Simulation summary

At the G0W0@ωB97X-D3(BJ)//ωB97X-D3(BJ) level, gaseous Si(NCO)4 (name: tetrakis(isocyanato)silane) shows an ionization energy of occupied level 1, counted from the highest, degenerate levels grouped of 11.6 eV, an ionization energy of occupied level 2, counted from the highest, degenerate levels grouped of 12.6 eV, an ionization energy of occupied level 3, counted from the highest, degenerate levels grouped of 12.8 eV, an ionization energy of occupied level 4, counted from the highest, degenerate levels grouped of 16.6 eV, an ionization energy of occupied level 5, counted from the highest, degenerate levels grouped of 16.8 eV and an ionization energy of occupied level 6, counted from the highest, degenerate levels grouped of 17.9 eV.